DFT results

| compound | symmetry | case | theory | calculated widest gap near the Fermi level [eV] | calculated gap between filled and empty levels [eV] |
|---|---|---|---|---|---|
| Ge | P-3m1 | Mo substituting for Ge, 1 in 36 | r²SCAN | 0.437 | 0.437 |